First-principles data

PBEsol+D3(BJ) run on monoclinic Ga2In6Se7Te (Cm) finished: harmonic average of the effective mass of holes over crystal directions = 0.158 m_0
TM run on rhombohedral barium lead niobium oxide BaPb2Nb2O8 (R3m) finished: harmonic average of the effective mass of holes over crystal directions = 1.104 m_0
DFT-LDA run on trigonal Ga2Hg3I3InTe3 (P31m) finished: harmonic average of the effective mass of holes over crystal directions = 0.256 m_0, GH = 15.37 GPa, E_Hill = 40.20 GPa, highest phonon frequency at q = 0 for the cell used in the calculation = 266.0 1/cm, ν_VRH = 0.308
GGA-PBEsol run on ScInN2 (Pmma) (remark: doubtful) finished: harmonic average of the effective mass of holes over crystal directions = 0.518 m_0
GGA-PBEsol run on orthorhombic barium cadmium phosphide Ba2CdP2 (Ibam) finished: harmonic average of the effective mass of holes over crystal directions = 0.518 m_0
r²SCAN run on Rb2Cd2SSe2 (C2/m) (remark: doubtful) finished: harmonic average of the effective mass of holes over crystal directions = 0.764 m_0
r²SCAN+D3(BJ) run on monoclinic CaClO (C2/m), 2D sheet, layer count 1 finished: harmonic average of the effective mass of holes over crystal directions = 1.736 m_0
optB88-vdW run on Hf2SnS6 (P-31m), sheet, 1 layer finished: harmonic average of the effective mass of holes over crystal directions = 0.309 m_0
TASK run on monoclinic lead manganese bromide PbMn2Br6 (C2/m), 2D sheet, 2L (remark: doubtful) finished: harmonic average of the effective mass of holes over crystal directions = 0.972 m_0
HSEsol run on orthorhombic magnesium zinc selenide MgZnSe2 (Pmn2_1) (remark: doubtful) finished: harmonic average of the effective mass of holes over crystal directions = 0.389 m_0
r²SCAN+D3(BJ) run on Y6SiC2I6 (C2/m) finished: harmonic average of the effective mass of holes over crystal directions = 0.614 m_0, ΔH_mix relative to Y2CI2 (R-3m) and Y2SiI2 (R-3m) = 25.34 meV per atom
sX-LDA run on monoclinic As2BaO8Se (C2/m) (remark: doubtful) finished: harmonic average of the effective mass of holes over crystal directions = 1.776 m_0